formula & case & theory & remark & result \\
\hline
rutile TiO2 with 2 Sc for Ti and 1 O vacancy in 8 formula units & lowest arrangement found, (110) film clamped to the lattice of RuO2, space group Imm2 & HSE06 on r2SCAN+rVV10 geometries & not checked against measurements; for one orientation of the dopants & calculated VBM–CBM gap 4.17 eV \\
4-layer stack of BN in Ab Ba Ab Ba stacking & atomic planes listed from the bottom, A/B/C for anions and a/b/c for cations & r2SCAN+rVV10 & not checked against measurements & calculated VBM–CBM gap 4.89 eV \\
the 180° domain wall on (31-40) in wurtzite GaN & an IDB* with a kink every 3½ cells, whose step moves those kinks, at -3% biaxial strain across the polar axis & r2SCAN+rVV10 & not checked against measurements; small changes of the gap are unreliable & calculated VBM–CBM gap (of a single domain, on the supercell's k-mesh) 2.44 eV; calculated VBM–CBM gap (with the walls, on the supercell's k-mesh) 2.53 eV; valence-band offset relative to a single domain -0.02 eV; CBM shift with respect to the single domain 0.07 eV \\
Be-doped tetragonal (P42/nmc) ZrO$_2$ with Be on 3.12% of cation sites and compensating vacancies on 1.56% of O sites & -2% biaxial strain relative to the polar phase's (111) plane, lowest-energy orientation for this phase, one Zr$_{31}$BeO$_{63}$ SQS cell & HSE06 on r2SCAN+rVV10 geometries & not checked against measurements & calculated VBM–CBM gap (counting any defect levels) 5.69 eV \\
a 5-layer stack of WSe2 in AbA BcB CaC AbA CaC stacking & sites lettered from the bottom, anions in capitals & rev-vdW-DF2 with spin-orbit coupling & not checked against measurements & calculated VBM–CBM gap 0.88 eV \\
monoclinic (P21/c) Hf0.5Zr0.5O2 with uncompensated vacancies on 1.56% of the O sites & clamped to the polar phase's (001) plane at +2% biaxial strain, in its own lowest orientation, one quasi-random Hf16Zr16O63 cell & HSE06 on r2SCAN+rVV10 geometries & not checked against measurements & calculated VBM–CBM gap (counting any defect levels) 2.41 eV \\
antipolar orthorhombic Pbca Hf$_{0.5}$Zr$_{0.5}$O$_2$ with an erbium cation fraction of 18.8% and a compensating oxygen-vacancy concentration of 4.69% of O sites & 0 GPa, Hf$_{13}$Zr$_{13}$Er$_6$O$_{61}$ quasirandom supercell, single configuration & HSE06 on r2SCAN+rVV10 geometries & not checked against measurements; the antipolar phase is strongly distorted; a more distorted form of the stress-free antipolar phase is lower; 4f levels left out & calculated VBM–CBM gap (counting any defect levels) 5.37 eV \\
8-formula-unit perovskite SrTiO$_3$ cell containing 2 La in place of Sr and 1 vacant Sr site & space group P$\bar{4}$m2, lowest-energy configuration sampled, fully relaxed at zero pressure & DFT-LDA & not checked against measurements & calculated VBM–CBM gap 2.15 eV \\
dual cation-doped m-ZrO$_2$ (P21/c) with Y on 6.25% and Gd on 6.25% of cation sites and charge-compensating vacancies on 3.12% of O sites & 0 GPa, Zr$_{28}$Y$_2$Gd$_2$O$_{62}$ quasirandom supercell, single configuration & HSE06 on r2SCAN+rVV10 geometries & not checked against measurements; 4f levels left out & calculated VBM–CBM gap (counting any defect levels) 5.08 eV \\
CdSnO$_3$ adopting a defect-pyrochlore lattice & stress-free, space group Fd-3m & HSE06 on r2SCAN+rVV10 geometries & not checked against measurements; the defect-pyrochlore cell's phonons weren't tested & calculated VBM–CBM gap 0.83 eV \\
4-layer stack of InSe in AbbA BaaB AbbA BaaB stacking & atomic planes listed from the bottom, A/B/C for anions and a/b/c for cations & HSE06 on r2SCAN+rVV10 geometries & not checked against measurements & calculated VBM–CBM gap 1.54 eV \\
a 5-layer stack of WS2 in AbA BcB CaC AbA BcB stacking & sites lettered from the bottom, anions in capitals & r2SCAN+rVV10 & not checked against measurements & calculated VBM–CBM gap 1.20 eV \\
B3-type AlN with Y at 4.17% cation-site occupancy & 0 GPa, Al$_{46}$Y$_2$N$_{48}$ quasirandom supercell, single configuration & r2SCAN+rVV10 & the same calculation in HSE06 missed its lab check & calculated VBM–CBM gap (counting any defect levels) 3.66 eV \\
Y-substituted wurtzite AlN (16.7% cation-site substitution) & (0001) film, ε$_{xx}$ = ε$_{yy}$ = -1%, single SQS cell (Al$_{40}$Y$_8$N$_{48}$) & HSE06 on r2SCAN+rVV10 geometries & this method missed its lab check & calculated VBM–CBM gap (counting any defect levels) 4.68 eV \\
wurtzite Al0.83Sc0.17N with Lu on 16.7% of the cation sites & stress-free, one quasi-random Al32Sc8Lu8N48 cell & HSE06 hybrid DFT & this method missed its lab check & calculated VBM–CBM gap (counting any defect levels) 4.54 eV \\
yttrium and tantalum co-doped ZrO$_2$, antipolar orthorhombic phase (Pbca), at 6.25% and 6.25% of cation sites, respectively & 0% biaxial strain relative to the polar phase's (001) plane, lowest-energy orientation for this phase, one Zr$_{28}$Y$_2$Ta$_2$O$_{64}$ SQS cell & HSE06 on r2SCAN+rVV10 geometries & not checked against measurements & calculated VBM–CBM gap (counting any defect levels) 5.26 eV \\